Computed values

ωB97X-D3(BJ) run on gaseous Ti(NMe2)4⁺, doublet, cation of: tetrakis(dimethylamido)titanium (TDMAT) finished: minimum center–ligand bond length r(Ti–N) = 1.850 Å, longest Ti(center)–N(ligand) distance = 2.133 Å, smallest N–Ti–N valence angle = 104 °, maximum bond angle θ(N-Ti-N) = 113 °
B2GP-PLYP-D3(BJ)//ωB97X-D3(BJ) run on Cr(CO)3⁻ formation through loss of neutral CO in DEA to gaseous Cr(CO)4 (remark: not checked against measurements; the double hybrid and the other functionals disagree; a ground state's spin is unsure) finished: 0 K thermochemical limit for the reaction = 1.62 eV
r2SCAN+rVV10 run on freestanding HfO2 membrane with (101) faces and 12 cation layers, derived from the polar oIII polymorph (Pca2_1), polar direction c, 36 Å² surface cell with 1 H⁺ attached to the negative face and 1 OH⁻ to the positive face (remark: not checked against measurements) finished: average bond distance in metal layer 7 counting from the positively polarised surface = 2.131 Å, average bond distance in metal layer 8 counting from the positively polarised surface = 2.130 Å, average bond distance in metal layer 9 counting from the positively polarised surface = 2.131 Å, average bond distance in metal layer 10 counting from the positively polarised surface = 2.130 Å, average bond distance in metal layer 11 counting from the positively polarised surface = 2.123 Å, average bond distance in metal layer 12 counting from the positively polarised surface = 2.065 Å
rev-vdW-DF2 run on incoming F atom adsorbed on Mo(110) with 16.9 Si per nm² already on the surface, 1.12 nm² surface supercell finished: net charge of the adsorbed species by Bader analysis = -0.86 e, adsorption-induced work function shift Δφ = 0.19 eV, ω_max of the adsorbate (harmonic) = 632 cm^-1
ωB97M-V//r2SCAN+rVV10 run on acetylacetone (enol) adsorbed on α-cristobalite SiO2(101) with 4.9 single silanols per nm², coverage 0.61 per nm², intact (remark: the same calculation in r2SCAN+rVV10 missed its lab check) finished: adsorption energy, defined as E(adsorbate/surface) − E(surface) − E(free adsorbate) = -1.01 eV
RPBE + transition-state theory with a kT/h prefactor run on V_O near the a-SiO2/a-InGaZnO4 interface, model 2, 1.2 Å into the amorphous InGaZnO4 from interface 1, total charge 0, reaction: the O vacancy + H2 → 2 H on its cations (remark: one path at one site in one model; the products have a lower arrangement; not checked against measurements) finished: log10 kr (s⁻¹, ZPE-corrected, T = 125 °C) = 7.9, log10 kr (s⁻¹, ZPE-corrected, T = 400 °C) = 10.2
r2SCAN+rVV10 run on Mg-doped wurtzite ZnO (25% of cations replaced), dopants in full columns along [0001], Zn36Mg12O48 supercell, zero stress, monodomain (remark: not checked against measurements) finished: piezoelectric tensor component e33 = 1.39 C/m², piezoelectric tensor component e31 = -0.65 C/m², piezoelectric tensor component e15 = -0.50 C/m², effective piezoelectric stress coefficient e31,f of a clamped film = -1.41 C/m²
RPBE//r2SCAN+rVV10 run on (110)-oriented ZnF2 surface, reaction Zn* + 2 F* + Si(CH3)3(OCH3)(g) → Zn vacancy + ZnF(OCH3)(g) + SiF(CH3)3(g) at a top Zn atom (originally bonded to 5 F), surface unit cell of 1.65 nm² (remark: r2SCAN+rVV10 missed its lab check on which materials etch) finished: overall reaction energy per atom removed = 1.60 eV
HSE06 run on interstitial O in non-crystalline Ga2O3, at a site where it rests at charge 0 as a peroxide ion, with O bonded to Ga at 2.14 Å, Ga at 2.16 Å, and O bonded to Ga at 1.84 Å (remark: a learned potential made the glass; not checked against measurements, and a related check on crystals missed; a single hole may be bound too weakly; one site in one model) finished: effective correlation energy U_eff = -1.00 eV
r2SCAN+rVV10//rev-vdW-DF2 run on cleavage of iodine from surface-bound SiI2CH3, with SiICH3 and I both staying adsorbed, on C54-TiSi2(111) terminated by silicon (remark: not checked against measurements) finished: ΔEr (each adsorbed species calculated separately) = -0.24 eV
r²SCAN run on amorphous In-Ga-Zn oxide (In:Ga:Zn = 3:1:1), O atom (bonded to 3 In and 1 Ga; 2.81 Å from the defect) at an O vacancy (charge 0; the missing O was bonded to 3 In and 1 Ga; nearest metals In at 2.1 Å, In at 2.1 Å, Ga at 2.2 Å, In at 2.4 Å and In at 2.6 Å) (remark: not checked against measurements; a learned potential made the glass; it may ionize in a larger cell; with the core hole its sign may differ) finished: O 1s binding energy shift without final-state effects, relative to the O average in the defect-free film = 0.60 eV, O 1s binding energy shift without final-state effects, relative to the same atom in the absence of the defect = -0.18 eV
r2SCAN-D4//ωB97X-D3(BJ) run on gas-phase dissociative ionization e⁻ + SnMe(OMe) → SnMe + OCH3⁺ (rearranged) + 2 e⁻ (remark: not checked against measurements) finished: 0 K thermochemical limit for the reaction = 10.67 eV
transition-state theory on optB88-vdW//r2SCAN+rVV10 run on bare W(110), reaction Mo(C6H6)2 → C12H11Mo* + H* (by C-H scission) at a full inhibitor layer of aniline (bound by aniline → C6H6N* + ½ H2; 2.0 per nm²), less one molecule per cell,, 1.48 nm² cell, gas at 10 Pa (remark: not checked against measurements; an unconfirmed saddle; with estimated vibrations) finished: Ea(from adsorbed state, 250 °C) in the Arrhenius rate law = 0.19 eV, log k (base 10, k in s⁻¹) for the surface reaction from the adsorbed state at 250 °C = 11.3, log10 of the reverse rate constant in s⁻¹ at 250 °C = 4.3
B3LYP-D4/C-PCM run on second transition state in the aqueous oxidation of the Si-H bond of Si(SiH3)2F-H (a cluster model of silicon) by H2O2, 3 further explicit waters, etchant at 1 mol/L, multistep oxidation; at this point: H-O forms, Si-H breaks and O-O breaks finished: length of the Si–H bond to the leaving group = 1.562 Å, abs(ν_imag) = 630 cm^-1
PBE0-D3(BJ)//ωB97X-D3(BJ) run on gas-phase EI fragmentation pathway InCl(PH3) + e⁻ → In(PH3) + Cl⁺ + 2e⁻ (remark: not checked against measurements) finished: 0 K thermochemical limit for the reaction = 17.39 eV
B3LYP-D4/C-PCM with no outer waters run on [Hf(C3H6NO2)(OH)3(H2O)] species in an aqueous medium, distorted octahedral, singlet, ligand bound by 1 amine N and 1 carboxyl O; ligand, in any protonation state: β-alaninate finished: O-H bond distance (most positive H) = 0.971 Å, ZPVE = 416.8 kJ/mol, Hf coordination number = 6
transition-state theory on optB88-vdW//r2SCAN+rVV10 run on bare (100) face of TiN, MoCl5 adsorbed on a full inhibitor layer of butanal (bound by butanal → C4H7O* + ½ H2; 5.6 per nm²), less one molecule per cell,, 1.78 nm² surface unit cell, gas-phase pressure of 10 Pa (remark: not checked against measurements; its electronic state is in doubt; the adsorbed precursor is ionized, so this holds only at about one per cell; with estimated vibrations) finished: log10 of the equilibrium fractional coverage by the intact molecule at 400 °C, ignoring reactions = -1.3
r2SCAN+rVV10 run on Cu(111) (clean surface), reaction [CH3O3S]* + HfCp(NMe2)3 → NMe2* + [CH3O3S]Hf(C5H5)(NMe2)2 (HfCp(NMe2)3 = (cyclopentadienyl)tris(dimethylamido)hafnium) at a full inhibitor layer of methanesulfonic acid (bound by MeSO3H → CH3SO3* + ½ H2; 5.4 per nm²), 1.48 nm² surface unit cell (remark: not checked against measurements; a surface atom is drawn up, over an unknown barrier; an inhibitor lifts off the surface, over an unknown barrier; from a constrained structure, not a true saddle; the reference layer relaxed to a lower form) finished: ΔE‡ relative to the separated reactants = 1.36 eV, energy barrier with respect to the adsorbed state = 2.10 eV
r2SCAN+rVV10 run on wurtzite-type AlN with magnesium substituted on 25% and titanium on 25% of the cation sites, unstressed, disorder represented by a single Al24Mg12Ti12N48 quasirandom cell (remark: not checked against measurements) finished: a-axis length = 3.230 Å, lattice parameter c = 5.011 Å
transition-state theory on HSE06-D3(BJ)//r2SCAN+rVV10 run on Cu2O(100) with 5.6 bridging OH per nm² (a model of copper's native oxide), reaction O-H* + Ru(tmm)(CO)3 → O-Ru(CO)3(tmm·H)* (Ru(tmm)(CO)3 = tricarbonyl(trimethylenemethane)ruthenium), 1.43 nm² cell, gas at 10 Pa (remark: r2SCAN+rVV10 missed its lab check on sticking probabilities; with estimated vibrations) finished: Ea(from adsorbed state, 250 °C) in the Arrhenius rate law = 1.07 eV, log k (base 10, k in s⁻¹) for the surface reaction from the adsorbed state at 250 °C = 1.9, log10 of the reverse rate constant in s⁻¹ at 250 °C = 9.2, log10 of the forward turnover frequency in s⁻¹ at 250 °C, neglecting the reverse reaction = -4.1
CCSD(T)//ωB97X-D3(BJ) run on electron-induced heterolytic cleavage RuClBr2 → RuBr2⁺ + Cl⁻ in the gas phase (remark: not checked against measurements; a ground state's spin is unsure) finished: 0 K thermochemical limit for the reaction = 8.29 eV
ωB97M-V//ωB97X-D3(BJ) run on gas-phase ion-pair formation e⁻ + AlH2(NMe2) → AlH2⁺ + NMe2⁻ + e⁻ (remark: not checked against measurements) finished: 0 K thermochemical limit for the reaction = 10.62 eV
HSE06//r2SCAN+rVV10 run on initially bare anatase TiO2(101), after replacing 7.8 O per nm² by S, reaction O(surface) + H2S(g) → S(surface) + H2O(g), surface unit cell of 1.16 nm² (remark: not checked against measurements) finished: ΔEr averaged over coverage from 0 to this value = 0.54 eV, interval-averaged reaction energy (coverage from 5.2/nm² to the current coverage) = 1.11 eV
r2SCAN+rVV10 run on clean m-WO3(001), etch step COF2(g) → COF (on 1 O) + F (on 1 W) (COF2 breaking its C-F bond), surface unit cell of 1.08 nm² (remark: not checked against measurements; a higher saddle may lie on the way) finished: reaction barrier with respect to the adsorbed reactant = 1.23 eV, saddle-point energy relative to the separated reactants = 0.42 eV, activation energy of the reverse reaction = 0.55 eV, highest overall barrier between any state and a later state on the energy profile = 1.23 eV
RPBE ΔSCF on r2SCAN+rVV10 geometries run on p(2×2)-O/Ir(111) (0.25 ML, fcc hollow), C atom (in C5MoO5; bonded to O, and to 3 Ir of the surface) of reacted Mo(CO)6 (split into C5MoO5 (on Ir and O) and CO (on Ir)), adsorbate coverage of 0.98 per nm² (remark: its lab check passed, but had no case like this; other products may be lower) finished: EB(C 1s) (EF = 0, calibrated to one experimental line) = 285.53 eV
r2SCAN ΔSCF on HSE06 geometries run on SiO2 on Si0.75Ge0.25(001) strained to Si, Ge atom (bonded to 4 Si at 2.41 to 2.66 Å; 2.4 Å from the defect's centre; 2.3 Å into the Si0.75Ge0.25 from the interface) at a Ge vacancy (charge 0; 0.5 Å into the Si0.75Ge0.25 from the interface) in a stack (remark: atoms' shifts narrowly missed their lab check; one small model of the interface; the alloy is an ordered stand-in; atoms move off their sites) finished: EB(Ge 2p, with defect) − EB(Ge 2p, same atom without defect) = 0.10 eV
HSE06 ΔSCF run on GaN/SiO2 heterostructure formed on the polar surfaces of GaN, O atom (bonded to 3 Si at 1.76 to 1.84 Å; 2.8 Å from the defect's centre; 2.9 Å into the amorphous SiO2 from the interface at the Ga face (0001) of GaN) at an O vacancy (charge +2; 4.4 Å into the amorphous SiO2 from the interface at the Ga face (0001) of GaN) in a stack (remark: atoms' shifts narrowly missed their lab check; one small model of the interface; includes a wider rearrangement of the stack; atoms move off their sites; the defect has rebonded away from its first site) finished: oxygen 1s binding energy minus its average over the interior of the amorphous SiO2 lacking the defect = 1.91 eV
r2SCAN + Boltzmann transport with a constant mean free path run on BaSn (space group Cmcm, no. 63), relaxed using the r2SCAN functional, c the shortest axis and b the longest (remark: this method missed its lab check; the mean Hall coefficient's sign depends on the scattering that is assumed; so anisotropic that a polycrystal's value can lie far from the mean) finished: 295 K ordinary Hall coeff. (low field, B along a, − for electrons, + for holes) = -52.2 ×10⁻¹⁰ m³/C, weak-field ordinary Hall coefficient at 295 K with the magnetic field along the b axis = 34.4 ×10⁻¹⁰ m³/C, ordinary Hall coefficient R0 in the low-field limit (T = 295 K, H ∥ c, negative for electrons) = -48.5 ×10⁻¹⁰ m³/C, orientationally averaged weak-field ordinary Hall coefficient at 295 K = -22.1 ×10⁻¹⁰ m³/C
transition-state theory on rev-vdW-DF2//r2SCAN+rVV10 run on amorphous Al2O3 with 7.2 OH/nm², reaction O-[C4H12NSi]* + AlMe3 → O-AlMe2* + [C4H12NSi]Me (AlMe3 = trimethylaluminium) at a full inhibitor layer of bis(dimethylamino)dimethylsilane (bound by SiMe2(NMe2)2 + H* → SiC4H12N* + C2H7N; 1.8 per nm²), 1.11 nm² surface unit cell, gas-phase pressure of 10 Pa (remark: not checked against measurements; from a constrained structure, not a true saddle; one patch of a glass that a learned potential made; the slab has a lower form; with estimated vibrations) finished: log10 of the net rate per site in s⁻¹ at 150 °C, ignoring competing reactions = -9.9, log10 of the net rate per site in s⁻¹ at 250 °C, ignoring competing reactions = -7.1, log10 of the net rate per site in s⁻¹ at 350 °C, ignoring competing reactions = -6.3
HSE06 + Boltzmann transport with a constant mean free path run on β-LiAl (space group Fd-3m, no. 227), relaxed using the r2SCAN functional (remark: not checked against measurements) finished: orbital MR (B ⊥ I, Bλ = 100 T nm, three-axis average) = 5.0 %, orbital MR (B ⊥ I, Bλ = 1000 T nm, three-axis average) = 160 %, longitudinal Lorentz-force magnetoresistance Δρ/ρ0 (three-axis mean, B × mean free path = 100 T nm) = 2.4 %, longitudinal Lorentz-force magnetoresistance Δρ/ρ0 (three-axis mean, B × mean free path = 1000 T nm) = 48 %
r²SCAN run on rock-salt LaSb (space group Fm-3m), r2SCAN structure (remark: without dispersion, so weakly bound layers or chains may lie too far apart; its Fermi surface is small, so slight doping could change this greatly) finished: ρλ at constant λ = 306 ×10⁻¹⁶ Ω m²
r²SCAN run on rock salt Ga0.75Sc0.25N with In on 2.08% of the cation sites, stress-free, one quasi-random Ga35Sc12InN48 cell (remark: the same calculation in r2SCAN+rVV10 missed its lab check) finished: relative energy (wurtzite phase = 0) = 524.9 meV per formula unit